Simulation summary

Li2WF6 (#136)
functional: r2SCAN+U
remark: the magnetic order is undecided
maximum local magnetic moment: 0.93 Bohr magnetons
magnetization: 0.23 T
E(lowest non-FM order) − E(FM): 0.0 meV per magnetic atom

MoSI (#216)
functional: hybrid DFT (HSE06)
calculated band-gap energy: 1.76 eV

BaZn2O3(011) surface (#71)
functional: DFT (r2SCAN)
remark: on (011), O next to Ba and Zn, H to O
energy of H2O fragments coadsorbed on neighboring sites, in the trial's functional: -1.33 eV

Mg4TeSe2S (#115)
functional: r2SCAN+rVV10
enthalpy of formation: -1.37 eV per atom

yttrium monochloride (YCl) (#166)
functional: r2SCAN+rVV10
calculated band-gap energy: 0.00 eV

Sr16Ni15FeO48 (#8)
functional: r2SCANh
atomic volume: 12.0 Å³ per atom

Bi2SeS2 (#166)
functional: DFT (r2SCAN)
remark: with spin-orbit coupling
energy relative to competing phases: 46 meV atom⁻¹

rubidium tin bromide (RbSnBr3) (#62)
functional: r2SCAN+rVV10
compression modulus: 19 GPa

MgBeSn2P4 (#82)
functional: hybrid DFT (HSE06)
calculated Eg^dir: 1.94 eV
calculated band-gap energy (incl. SOC): 1.85 eV

B1 yttrium nitride
functional: TASK
calculated difference between the minimum direct gap and the fundamental gap with the TASK functional: 0.42 eV

TaWN2 (#187)
functional: DFT (r2SCAN)
shear modulus: 209 GPa
elastic modulus: 529 GPa

MnGe2O6 (#136)
functional: r2SCAN+U
calculated band-gap energy: 1.35 eV

RbScO2 (#166)
functional: DFT (r2SCAN)
elongation of the Wulff shape: 1.12
Wulff shape flatness: 1
relative area of the most exposed facet family in the Wulff construction: 85 %
average surface energy of the equilibrium crystal shape: 0.48 J/m2
energy of formation of a 5 nm nanocrystal: -2.870 eV per atom
Wadell sphericity of the Wulff polyhedron: 0.848

CsAgO (I4/mmm)
functional: DFT (r2SCAN)
volumetric mass density: 5.23 g cm⁻³
energy relative to competing phases: -71 meV atom⁻¹
cohesive energy of the solid: 3.00 eV per atom
experiment: CsAgO (KAgO type, I-4): density = 5.1 g/cm³ (directly measured density)

thortveitite-type indium germanate
functional: DFT (r2SCAN)
enthalpy of formation: -1.82 eV per atom

Mg7Ga (#187)
functional: DFT (r2SCAN)
magnetic moment per atom: 0.00 Bohr magnetons per atom

HfIn31Sn16S16 (P2)
functional: r2SCAN+rVV10
volumetric mass density: 5.25 g cm⁻³
energy relative to competing phases: 125 meV atom⁻¹
cohesive energy of the solid: 3.30 eV per atom
DOS at EF: 0.03 per eV per atom

potassium metathioborate (KBS2) (#167), (11-20) surface
functional: DFT (r2SCAN)
surface energy γ: 0.28 J/m2

NbBe4 (#139)
functional: DFT (r2SCAN)
volumetric mass density: 4.31 g cm⁻³
energy relative to competing phases: 20 meV atom⁻¹
cohesive energy of the solid: 4.55 eV per atom
DOS at EF: 0.19 per eV per atom

Ca12Fe4Al4Zr7GeSi4O48 (#1)
functional: r2SCAN+U
compression modulus: 134 GPa

MnFeCo2 (#225), elements: metals
functional: DFT (r2SCAN)
formation energy of the most stable exchange antisite pair: 0.00 eV

GaAlP2 (#115)
functional: DFT (r2SCAN)
shear modulus: 54 GPa
elastic modulus: 136 GPa

Zr8Mo4O16(NO4)(PO4)7 (#1)
functional: hybrid DFT (HSE06)
enthalpy of formation: -2.61 eV per atom

monoclinic GaAlO3 (#12)
functional: r2SCAN+rVV10
shear modulus: 95 GPa
elastic modulus: 246 GPa

YTaGe (#129)
functional: DFT (PBEsol)
atomic volume: 20.5 Å³ per atom

HfTi5C4 (#12)
functional: DFT (r2SCAN)
magnetic moment per atom: 0.00 Bohr magnetons per atom

Ni2Si3 (P63/mmc), (20-25) surface, no spin
functional: DFT (r2SCAN)
work function: 4.56 eV

1:2 ordered perovskite barium magnesium niobate
functional: G0W0 from r2SCAN (with r2SCAN's spin-orbit coupling added)
calculated smallest direct gap from G0W0 with spin-orbit coupling: 4.87 eV
calculated G0W0+SOC direct–fundamental gap difference: 0.20 eV

MgSiAsP (#24)
functional: r2SCAN+rVV10
volumetric mass density: 3.01 g cm⁻³
energy relative to competing phases: 4 meV atom⁻¹
cohesive energy of the solid: 3.77 eV per atom

LiCu2F5 (#63)
functional: DFT (r2SCAN)
magnetic moment per atom: 0.00 Bohr magnetons per atom

YTi2Ga4 (#139)
functional: DFT (PBEsol)
enthalpy of formation: -0.59 eV per atom

Y3AgN (Imma)
functional: DFT (r2SCAN)
magnetic moment per atom: 0.00 Bohr magnetons per atom